DFT (LDA) gives a thin film exposing the (001) face of protactinium dicarbide (about 9 Å thick, with Si for the outermost C) a work function Φ of 5.18 eV.

DFT-PBE predicts that a (311)-oriented surface of fcc rhodium (11.4 Å film) (remark: doubtful: it includes the strain energy of another functional's geometry) has a surface energy σ of 2.41 J/m2.

DFT (LDA) gives a (110) film of CoSi2 (about 8 Å thick, with Cu for the outermost Si) a density of states N(E) averaged over approximately EF ± 0.2 eV of 0.787 states/eV per atom and a largest atomic spin magnetic moment of 0.001 Bohr magnetons.

DFT (LDA) predicts that a sheet of WMoS2Se2 (space group Cm) (2 layers) (remark: doubtful) has a conduction band minimum below the vacuum level of 4.23 eV.

PBE+D3(BJ) predicts that a (11-20)-oriented surface of CuPt-ordered AsGa2P (6.0 Å film) has an E_vac − E_VBM of 5.22 eV.

DFT-r2SCAN predicts that Al2BiO6Ti (space group R3) has a density of states N(E) averaged over approximately EF ± 0.4 eV of 0.354 states/eV per atom, a spin polarization P close to the Fermi level of 99.77 % and a largest atomic spin magnetic moment of 0.867 Bohr magnetons.

DFT (LDA) gives In3Ga2PAs4 (space group Imm2) (remark: doubtful: it includes the strain energy of another functional's geometry) a formation energy of -0.22 eV per atom.

GFN1-xTB (tight binding) gives C4GeSi4Sn (space group P3m1) a density of states N(E) averaged over approximately EF ± 0.4 eV of 0.093 states/eV per atom.

PET-OMat-S+D3(BJ) (machine-learned potential) gives a (11-20)-oriented surface of GdLaO3 (space group P3m1) (7.6 Å film) a surface energy σ of 1.34 J/m2.

PBEsol+D3(BJ) predicts that InGa2Al2PAs4 (space group Cm) has an electron effective mass m* of 0.05 m_0.

optB86b-vdW predicts that CsK2Nb4O12Rb (space group I4/mmm) (remark: doubtful: it includes the strain energy of another functional's geometry) has a mixing energy relative to RbKNb2O6 and CsKNb2O6 in the P4/mmm structure of 0.723 meV/atom.

DFT-PBE gives the (11-20) surface of AgInTe2 (space group R3m) (7.0 Å film) a surface energy σ of 0.20 J/m2.

SevenNet-0 (machine-learned potential) gives a (101)-oriented surface of BiCe2O2 (space group I4/mmm) (7.6 Å film) a surface energy σ of 0.78 J/m2.

PW91 predicts that a (010) film of WMoSi4 (about 8 Å thick ({001} on the underlying tetragonal axes), with Al for the outermost Si) has a work function Φ of 3.29 eV.

DFT-r2SCAN predicts that MgO5Zn4 (space group I4/mmm) has a cell length a of 3.010 Å, a length of lattice vector c of 21.28 Å, a ρ of 6.301 g/cm3, an average nearest-neighbour interatomic distance of 2.121 Å and a minimum distance between any two atoms of 2.107 Å.

DFT-PBE gives a (010)-oriented surface of MnP-type platinum silicide (3.6 Å film) an average nearest-neighbour interatomic distance of 2.452 Å, a film thickness t from the outermost nuclear positions of 2.667 Å and a minimum distance between any two atoms of 2.452 Å.

DFT-PBEsol gives a (010)-oriented surface of monoclinic sodium hydroxide (10.1 Å film) an E_vac − E_VBM of 4.10 eV.

DFT (LDA) gives rock-salt magnesium oxide a formation energy of -3.16 eV per atom. Experimentally, it has a formation enthalpy of -602 kJ/mol, or -3.12 eV/atom (298 K).

DFT (LDA) predicts that a (100)-oriented surface of Pb4S5Sn (space group I4/mmm) (8.5 Å film) has a calculated lowest direct bandgap of 1.140 eV.

PBE0 gives GeRu4Si3 (space group R3) a calculated max. energy gap near EF of 1.569 eV and a calculated E_LUMO − E_HOMO of 1.569 eV.

DFT-PBE predicts that Zr3CN (space group R3c) (remark: doubtful: it includes the strain energy of another functional's geometry) has a formation energy of -1.09 eV per atom.

DFT-r2SCAN predicts that TiNbSiGe (space group Cm) has a density of states N(E) averaged over approximately EF ± 0.4 eV of 0.441 states/eV per atom.

DFT-PBEsol gives AlB2N4Sc (space group Pm) (remark: doubtful) a hole effective mass (harmonic mean over directions) of 1.792 m_0.

HSE06@PBE gives a (10-10)-oriented surface of 4H-zinc selenide (10.4 Å film) an E_vac − E_VBM of 6.25 eV. When ZnSe (F-43m) is measured, the ionisation energy is 6.82 eV (vacuum-cleaved surface).

SCAN predicts that the point defect Be_Al (site 2 of 2) in Al2As5Ga4Sb (space group P3m1) (25% Be) (remark: doubtful) has a net magnetic moment of the simulation cell (spin only) of 0.333 Bohr magnetons and a largest atomic spin magnetic moment of 0.055 Bohr magnetons.

DFT (LDA) gives the (100) surface of YTeF (space group P4/nmm) (6.1 Å film) (remark: doubtful: it includes the strain energy of another functional's geometry) a surface energy σ of 1.06 J/m2.

HSE06@PBE gives a (100)-oriented surface of SeTe5Zn6 (space group C2) (6.4 Å film) a conduction band minimum below the vacuum level of 3.52 eV.

DFT-PBEsol gives a (110)-oriented surface of HfSi4Ti (space group F222) (8.5 Å film) a work function Φ of 3.86 eV.

r2SCAN+rVV10 predicts that a (11-20)-oriented surface of PbSSeSn (space group R3m) (8.5 Å film) (remark: doubtful: it includes the strain energy of another functional's geometry) has a surface energy σ of 0.35 J/m2.

PBE+D3(BJ) predicts that a 2D form of MoNbSe4 (space group Pmma) (1 layer) has a cleavage energy of 0.60 J/m2.

DFT-PBEsol predicts that Fe2GeSi (space group P21) has a minimum distance between any two atoms of 2.291 Å.

rigid-ion Morse (force field) predicts that a (100)-oriented surface of Mg4O5Zn (space group C2/m) (4.3 Å film) has a surface energy σ of 3.00 J/m2.